Calculated properties

Q: What does r2SCAN+U give for Ni3OF5 (space group P2/m)?
A: The saturation magnetisation μ_0M_s is 0.35 T.

Task: estimate the r2SCAN result for NiRh4Cu (space group P4/mmm).
Answer: saturation magnetisation μ_0M_s 0.41 T and spin polarization P at the Fermi energy 9 %

Task: estimate the r2SCAN result for BaEuAl4O8 (space group Imm2).
Answer: saturation magnetisation μ_0M_s 0.42 T

Task: estimate the r2SCAN+U result for Ag3Mn4ZrO12 (space group Im-3).
Answer: saturation magnetisation μ_0M_s 0.62 T and spin polarization P at the Fermi energy 100 %

Q: What does r2SCAN give for TiFe4In (space group F-43m)?
A: The saturation magnetisation μ_0M_s is 1.08 T and the spin polarization P at the Fermi energy is -21 %.

Task: estimate the r2SCAN result for Rb2AgPdF6 (space group Fm-3m).
Answer: saturation magnetisation μ_0M_s 0.071 T and spin polarization P at the Fermi energy 100 %

Q: What does r2SCAN give for Fe4Rh3Pd2 (space group C2/m)?
A: The saturation magnetisation μ_0M_s is 1.54 T and the spin polarization P at the Fermi energy is -63 %.

Task: estimate the r2SCAN result for Cs3Na2ZnF9 (space group P-3m1).
Answer: saturation magnetisation μ_0M_s 0.092 T and spin polarization P at the Fermi energy -100 %

Q: What does r2SCAN give for Ba3In2 (space group P43212)?
A: The saturation magnetisation μ_0M_s is 0.027 T and the spin polarization P at the Fermi energy is 29 %.

Q: What does r2SCAN+U give for Rb2CaNpO4 (space group P2/m)?
A: The saturation magnetisation μ_0M_s is 0.25 T.

Q: What does r2SCAN give for CuNi4S8 (space group F-43m)?
A: The saturation magnetisation μ_0M_s is 0.031 T and the spin polarization P at the Fermi energy is 26 %.

Task: estimate the r2SCAN result for Co7Ga (space group Fm-3m).
Answer: saturation magnetisation μ_0M_s 1.56 T and spin polarization P at the Fermi energy -69 %

Q: What does r2SCAN+U+rVV10 give for Tl2BaMoBr8 (space group P2/m)?
A: The saturation magnetisation μ_0M_s is 0.057 T and the spin polarization P at the Fermi energy is 90 %.

Task: estimate the r2SCAN+U+rVV10 result for KTiI3 (space group P1).
Answer: saturation magnetisation μ_0M_s 0.041 T

Task: estimate the r2SCAN result for Ta2MnRu5B2 (space group P4/mbm).
Answer: saturation magnetisation μ_0M_s 0.26 T and spin polarization P at the Fermi energy 43 %

Task: estimate the r2SCAN+rVV10 result for Cs3Ce3SnS8 (space group R-3m).
Answer: saturation magnetisation μ_0M_s 0.059 T and spin polarization P at the Fermi energy 89 %